Calculated properties

ZnN6 (P21/c), -0.75% [010] uniaxial strain | r2SCAN+D3(BJ) | longest Zn bond length in the first coordination shell: 2.035 angstrom | average Poisson strain: 0.257 %
beta-NaFeO2-type ZnGeN2, -1% [100] uniaxial strain | r²SCAN | longest Zn bond length in the first coordination shell: 2.042 angstrom | average Poisson strain: 0.253 %